Calculated properties

Co1 Ni1 Pt1 Ru1 (Pmm2) by GGA-PBE → density of states within about 0.2 eV of the Fermi level 1.230 states/eV per atom, mean Fermi velocity 2.716 10⁵ m/s, spin polarisation near the Fermi level -9.73 %, largest spin moment on one atom 1.126 μB
Ca1 O6 Pb2 Sr1 (I-42m) by GGA-PBEsol → volume 14.4 Å³ per atom
C1 Ge3 Sn2 Zr2 (R3m) by GGA-PBEsol → formation energy 0.26 eV per atom
TiN (P63/mmc) by BLYP → density of states within about 0.2 eV of the Fermi level 0.545 states/eV per atom